DFT results

[RPBE-D3//r2SCAN+rVV10] Si2H6/m-ZrO2(-111) (clean surface), molecularly adsorbed at 0.75 per nm² (remark: not checked against measurements; at best metastable, as a reacted form is lower in r2SCAN+rVV10): adsorption energy (negative if bound) = -0.56 eV
[r2SCAN with HSE06 band edges] CaF2 (Fm-3m), Zn on Ca's site, with the pure elements as reservoirs (remark: not checked against measurements): formation energy with Fermi level in mid gap = 5.66 eV, most stable charge with Fermi level in mid gap = 0.00 e
[RPBE//rev-vdW-DF2] CH3NCH2(a) → CH2NCH2(a) + H(a) on CoAl(110)-Al/Co: activation barrier from the adsorbed reactant = 0.83 eV, energy of the transition state relative to the gas-phase reactant = -0.12 eV
[ωB97M-V/SMD//B3LYP-D4 with no outer waters] [Co(C6H4N3)(H2O)5]⁺(aq), octahedral, quartet, ligand bound by 1 ring N; ligand, in any protonation state: benzotriazole: HOMO energy = -8.553 eV, LUMO energy (may be a diffuse state) = 0.504 eV, continuum solvation energy = -322.7 kJ/mol, dipole moment (about the center of mass) = 13.98 D
[ωB97M-V/SMD//B3LYP-D4] wet-etch step in which HF and H3O⁺ in water jointly break the Si-O bond of the SiO2 cluster model Si(OH)3-OSi(OH)3, 3 extra explicit H2O, [preassociated etchant] = 1 M, associative mechanism (remark: this method missed its lab check): Gibbs energy barrier at 25 °C (largest rise from the reactants or any minimum reached first) = 58.0 kJ/mol, log10 of the Eyring rate per bond in s⁻¹ (25 °C, 1 mol/L of preassociated etchant) = 2.6
[PBEsol + Boltzmann transport with a constant relaxation time] orthorhombic Sr10Al4Si6O (#71), r2SCAN-optimized geometry with lattice parameters a < b < c (remark: the same calculation in r2SCAN missed its lab check on Hall coefficients for a constant mean free path; the mean Hall coefficient's sign depends on the scattering that is assumed; so anisotropic that a polycrystal's value can lie far from the mean): ordinary weak-field Hall coefficient at 295 K (negative if electron-like) (field along a) = -26.0 ×10⁻¹⁰ m³/C, ordinary weak-field Hall coefficient at 295 K (negative if electron-like) (field along b) = -37.9 ×10⁻¹⁰ m³/C, ordinary weak-field Hall coefficient at 295 K (negative if electron-like) (field along c) = -14.0 ×10⁻¹⁰ m³/C, ordinary weak-field Hall coefficient at 295 K (negative if electron-like) (averaged over directions) = -26.0 ×10⁻¹⁰ m³/C
[ωB97X-D3(BJ)] gaseous Y(MeCp)2⁺, singlet, cation of: bis(methylcyclopentadienyl)yttrium: shortest Y-C distance (center to ligand) = 2.524 Å, longest Y-C distance (center to ligand) = 2.563 Å, MeCp-Y-MeCp angle = 138 degrees
[r2SCAN+rVV10] amorphous Si2N2O slab bearing NH2 (1.7 nm⁻²), OH (3.4 nm⁻²) and NH (3.4 nm⁻²), reaction N-H* + SnCl4 → N-SnCl3* + HCl, lateral cell area: 1.18 nm² (remark: not checked against measurements; its edge-sharing tetrahedra may be unusually reactive; one patch of a glass that a learned potential made; the slab has a lower form): reaction energy (from the separated reactants to the separated products) = 0.09 eV
[BEEF-vdW on rescaled rev-vdW-DF2 geometries] Si-terminated IrSi(011) with one Ir atom 0.8 Å below the surface replaced by N, cell edges b₀ < a₀ < c₀, N sits off the site in the optimized structure (remark: the same calculation in rev-vdW-DF2 missed its lab check on pure metals; run without spin, though it may be magnetic; reference state: a whole plane shifted sideways, so it may depend on the slab's size): segregation energy (from the like site 3.5 Å deep, negative if this site is favored) = -0.21 eV
[ωB97X-D3(BJ)] gaseous LuF2, name: lutetium difluoride: Hirshfeld charge on the Lu atom = 0.72 e, Hirshfeld charge on each F atom = -0.36 e, Hirshfeld spin population on the Lu atom = 0.97, Hirshfeld spin population on each F atom = 0.01
[r2SCAN+rVV10] bare a-InGaZnO4 surface, surface In atom (bonded to 4 O, and to Cl of the adsorbate; 1.1 Å below the adsorbate-free surface's top heavy atom) beside intact adsorbed GaCl3, surface concentration Γ = 0.86 nm⁻² (remark: one small patch, and a learned potential made the glass; partly dissociated, with a bond stretched by over 18%): shortest bond length In-O = 1.96 Å, longest bond length In-O = 2.39 Å, bond length In-Cl (to the adsorbate) = 2.61 Å
[HISS + one-dimensional multiphonon theory with HSE06 coupling] β-Si3N4 (P63/m), interstitial H, net spin 0 μB at charge +1 and 1 μB at charge 0, in a metastable form at charge 0 (remark: one charge is never the lowest (negative U); from an extrapolated curve; other routes probably dominate; near or past the s-wave limit, so it only shows fast capture; such values missed their lab check badly, and real capture can be far faster): direct multiphonon capture cross-section at 300 K (electron capture at charge +1) = 7.6e-14 cm²